First-principles data

At the r²SCAN+rVV10 level, the reaction B-N + NH3 → B-NH2 + H-N of one molecule with one B-N bond in sp²-hybridized amorphous BN (for one 1.48 Å B–N bond chosen for its low-energy transition state, attacked B coordinated by 3 N, leaving N by 3 B, B–N–B angles 102° and 143° to that bond) (remark: the glass is a bond-switching model; other bonds change too) shows a ZPE correction to ΔE_rxn (relative to the separated gas molecule and glass) of 0.15 eV.
According to r2SCAN meta-GGA, the 10 O atoms (those within 4 Å of the defect) at an O vacancy (charge +2; the missing O was bonded to 1 In, 1 Ga and 1 Zn; nearest metals In at 1.8 Å, Zn at 2.1 Å, Ga at 2.5 Å, Zn at 2.8 Å and Zn at 3.1 Å) in low-density non-crystalline InGaZnO4 (mass density 5.24 g/cm³) (remark: not checked against measurements; a learned potential made the glass; includes a lasting rearrangement of the glass; without the cell's charged background, about 0.2 eV higher per unit of positive charge) has an initial-state ⟨E_B(defect) − E_B(no defect)⟩ for the O 1s level of the same atoms of 0.38 eV.